Simulation summary

1. In5P3Sb2 in I-4m2, (100)-oriented surface, 4.3-Å-thick slab: r2SCAN ionization energy 4.95 eV
2. diamond cubic Si in Fd-3m, (001) surface, 13.7 Å film, hydrogen-capped: optB88-vdW ionization energy 5.14 eV